Compound & Space group & System & Functional & Remark & Result \\
\hline
In-doped wurtzite GaN with In on 33.3% of cation sites & - & (0001) layer biaxially strained by -3%, one Ga₃₂In₁₆N₄₈ quasirandom cell, no configurational averaging & DFT-PBEsol & the same calculation in r2SCAN+rVV10 missed its lab check & high-frequency relative permittivity ε∞ perpendicular to c 6.62; extraordinary component of the high-frequency dielectric tensor, E ∥ c 7.05 \\
m-ZrO₂(-111) hydroxylated with 4.5 bridging OH nm⁻² & - & reaction HfCp(OMe)3 → Hf(C5H5)(OMe)2* + OMe* (with one of the surface's OH pulled off it and onto the Hf; HfCp(OMe)3 = (cyclopentadienyl)trimethoxohafnium), 10 Pa gas pressure, 1.33 nm² cell & transition-state theory on ωB97M-V//r²SCAN+rVV10 & r2SCAN+rVV10 missed its lab check on sticking probabilities; includes a rearrangement of the surface; the product can fall back, so it assumes a further step that takes 1 s; the product is barely a minimum; with estimated vibrations & log10 of the net rate per site in s⁻¹ at 150 °C, for this reaction in the absence of competing ones -11.6; log10 of the net rate per site in s⁻¹ at 250 °C, for this reaction in the absence of competing ones -9.1; log10 of the net rate per site in s⁻¹ at 350 °C, for this reaction in the absence of competing ones -7.5; log10 of the net rate per site in s⁻¹ at 450 °C, for this reaction in the absence of competing ones -6.3 \\
diamond cubic silicon & - & diffusion of the Al_Si-V_Si complex, path: the lowest for long-range travel, charge 0 & DD-r²SCAN & - & diffusion barrier 1.59 eV \\
aluminum-doped silicon (Fd-3m) with a substitutional dopant concentration of 9.2×10²⁰ cm⁻³ (1.85 at.%) & - & periodic dopants in charge state q = 0, undoped lattice parameters from r2SCAN, w/o SOC & HSE06 on r²SCAN geometries & this method missed its lab check & calculated Eg(charged) − Eg(neutral) for the undoped host with as many holes in jellium -0.014 eV; optical effective mass m*_opt of the dopant-free host with as many holes and a uniform neutralizing background 0.372 m_e; bare plasma frequency ωp of the pristine host at equal hole density in a uniform neutralising background 1.85 eV \\
Mo self-diffusion along the coincidence interface of Mo(110) with Ru(0001) & - & matched at 15:16 surface cells, rotated by 24.7°, Ru strained by 3% and 0.9% & DFT-PBEsol & the same calculation in r2SCAN missed its lab check; an idealized interface & vacancy migration barrier along [-111] (Mo vacancy) 1.20 eV; vacancy migration barrier along [1-12] (Mo vacancy) 1.20 eV \\
surface reaction Si₂H₆(ads) → 2 SiH₃(ads) on Mo(110) with (CH₃)₃CN preadsorbed at a coverage of 2.9 nm⁻² & - & surface cell area 1.75 nm² & optB88-vdW//rev-vdW-DF2 & the same calculation in rev-vdW-DF2 missed its lab check on clean surfaces' barriers; an adsorbed state may be short-lived; the path may rise further; only an estimate, as no saddle converged & reverse reaction barrier with respect to separately adsorbed products 3.51 eV \\
CoSi₂ (cobalt disilicide) & Fm-3m, no. 225 & freestanding 3.99-nm-thick (111)-oriented thin film, atomic layers: 39, termination: Si on Co (both surfaces), as-cut outer layer spacing: 0.77 Å & PBEsol on rescaled r²SCAN geometries & this method missed its lab check on elements' work functions & Φ 5.13 eV \\
reaction Ir(acac)(CO)2* → Ir(CH3C(O)CC(CH3)O)(CO)2* + H* on Ir(111) precovered with 2.5 acac per nm² & - & 1.61 nm² cell, acac: acetylacetonate & rev-vdW-DF2 & - & length of the breaking C-H bond in the transition state 1.48 Å; magnitude of the TS imaginary frequency with the slab atoms held fixed 695 cm^-1; net adsorbate charge at the transition state from Bader analysis -0.59 e; zero-point energy correction to the forward activation energy -0.16 eV \\
atomic H adsorbed on bare 4H-SiC(11-20) & - & surface concentration 0.93E14 cm-2 & r²SCAN+rVV10 & - & slab deformation energy 0.58 eV; E_int between the deformed adsorbate and surface -3.80 eV; dispersion component of the adsorption energy from the nonlocal correlation functional -0.03 eV; ZPE change on adsorption 0.29 eV; ω_max of the adsorbate (harmonic) 2919 cm^-1 \\
GaN(0001) with 75% of the surface Ga atoms terminated by OH and 25% by H₂O, after replacement of 5.7 OH/nm² with Cl & - & reaction OH(surface) + 1/2 Cl2(g) → Cl(surface) + 1/2 O2(g) + 1/2 H2(g), 1.05 nm² surface cell & rev-vdW-DF2//r²SCAN+rVV10 & not checked against measurements; a rebuilt layer, which a real surface needn't reach; the polar slab has an unscreened field; the starting surface has a lower form & mean reaction energy between zero coverage and this coverage 1.14 eV \\
missing O atom near the interface of SiO₂ with 4H-SiC(1-100) & - & 5.5 Å into the amorphous SiO2 from interface 2, at a site bonded to 2 Si, Fermi level at the VBM of 4H-SiC, against O2 molecules & DFT-r2SCAN & one site in one model; not checked against measurements & E_form(q = +2) 5.40 eV; E_form(q = +1) 5.99 eV; E_form(q = 0) 5.57 eV \\
dehydrated amorphous SiO₂ with strained, exposed Si sites and 1.4 free OH/nm² & - & C atom (bonded to 2 O and C) of intact adsorbed acetic acid, areal coverage of 0.69 per square nanometer & PBEsol ΔSCF on r²SCAN+rVV10 geometries & its lab check passed, but had no case like this; one small patch, and a learned potential made the glass; the surface is metastable, as it has a lower form; at best metastable, as a reacted form is lower; less sure, as electrons probably drifted into a level that the hole pulls down & binding energy Eb of the carbon 1s level with respect to the vacuum level of the surface without adsorbates (calibrated to one measured line) 296.06 eV \\
rutile TiO2 with 1 In for Ti and 1 F for O in 8 formula units & - & lowest arrangement found, stress-free, space group Cm, the ideal rutile cell's axes a ≤ b & PBEsol on r²SCAN+rVV10 geometries & this method missed its lab check & high-frequency dielectric constant along a 6.45; ion-clamped dielectric constant along b 6.45; optical-frequency dielectric constant for E ∥ c 7.29 \\
gaseous Mo(PF3)4 & - & name: tetrakis(trifluorophosphine)molybdenum & ωB97M-V without VV10//ωB97X-D3(BJ) & - & μ 3.81 D \\
amorphous InGaZnO4 of low density (5.24 g/cm³) & - & Zn atom (bonded to 4 O; 3.07 Å from the defect) at interstitial H (charge -1; as H on metal; nearest metals Zn at 1.6 Å, Zn at 1.7 Å, Ga at 2.7 Å, Zn at 3.1 Å and In at 3.1 Å) & LAK on r²SCAN geometries & such values missed their lab check; a learned potential made the glass; usually not the lowest form at this charge & C_Q(⁶⁷Zn) 6.7 MHz \\
gas-phase reaction IF5 → IF4 + F & - & - & PBE0-D3(BJ) & not checked against measurements & enthalpy of bond dissociation at 298 K 365.0 kJ mol⁻¹; ΔS(298 K, 1 bar) for the reaction 158 J/(mol K) \\